Calculated properties

A (11-20) slab of Pd3Ge4 in #166 (9.8 Å slab) was studied in MACE-MPA-0 (machine-learned potential), where its surface energy σ equals 0.82 J m-2.

A (1 1 0) slab of CaLa2Pt2PdSn3 in #38 (7.9 Å slab) was studied in PET-OMat-S (machine-learned potential), where its surface energy σ equals 0.99 J m-2.

The (101) surface of Mg2Y3Sc in P4/mmm (3.5 Å film) was studied in PBEsol, where its surface energy σ equals 1.22 J m-2.

The (100) surface of FeCo5Zn2 in I4/mmm (3.9 Å film) was studied in PET-OMat-S (machine-learned potential), where its surface energy σ equals 1.84 J m-2.

A (1 1 0) slab of IrRhZnAl in #216 (4.2 Å slab) was studied in r2SCAN+SOC, where its surface energy σ equals 2.24 J m-2.

A (11-20) slab of HfPdNiAl in #187 (10.4 Å slab) was studied in r²SCAN, where its surface energy σ equals 2.06 J m-2.

Within MACE-MPA-0 (machine-learned potential), a (0 1 0) slab of MgTiAu4 in #65 (4.3 Å slab) is found to have a surface energy σ of 1.04 J m-2.

Within r²SCAN, a (10-10) slab of Co3Ni3Cu in #176 (11.3 Å slab) is found to have a surface energy σ of 2.44 J m-2.